We ran r²SCAN on a neutral Ga-on-Rh antisite (Ga_Rh) in Ir2RhGa4 (No. 139) (28 atoms per supercell) and found that its DOS within ~0.4 eV of E_F is 0.390 states/eV per atom.
We ran r²SCAN on TaW2MoN4 (No. 187) and found that its DOS within ~0.4 eV of E_F is 0.300 states/eV per atom.
When a neutral Mn-on-Pt antisite (Mn_Pt) (site 1 of 4) in Sc2MnPt9 (No. 123) (24 atoms per supercell) is calculated with r²SCAN, the DOS within ~0.4 eV of E_F is 0.610 states/eV per atom, the DOS spin polarization near E_F is 17.81 %, the total spin moment per cell is 12.96 μB and the maximum spin magnetic moment on a single atom is 4.195 μB.
We ran r²SCAN on Cu at the Ni position (Cu_Ni) in L10 NiPt (substitution level 1/16) and found that its DOS within ~0.4 eV of E_F is 1.019 states/eV per atom, its DOS spin polarization near E_F is -57.74 %, its total spin moment per cell is 19.81 μB and its maximum spin magnetic moment on a single atom is 1.020 μB.
When neutral H at an interstitial site (H_i) in LaCuGa (No. 157) (27 atoms per supercell) is calculated with LDA, the DOS within ~0.4 eV of E_F is 0.566 states/eV per atom.
We ran r²SCAN on Ga at the Zn position (Ga_Zn) in Ta4ZnC2P (No. 187) (substitution level 1/4) and found that its DOS within ~0.4 eV of E_F is 0.311 states/eV per atom.
We ran HSE06 on Ge at the Ir position (Ge_Ir) (site 1 of 2) in TaIr (No. 51) (substitution level 1/12) and found that its DOS within ~0.4 eV of E_F is 0.584 states/eV per atom.
We ran LDA on As at the P position (As_P) in V3P (No. 223) (substitution level 1/8) and found that its DOS within ~0.4 eV of E_F is 0.823 states/eV per atom.